Compound; Symmetry; Case; Theory; Total gallium spin population [electrons]; Total indium spin population [electrons]; Total manganese spin population [electrons]; Total oxygen spin population [electrons]; Total zinc spin population [electrons]
InGaZnO4; P2/m; Mn on Ga's site, Ga and Zn ordered in rows, charge +2, spin 1, about Cs symmetry; DD-PBE0 on HSE06 geometries; 0.01; 0.01; 2.04; -0.05; 0.00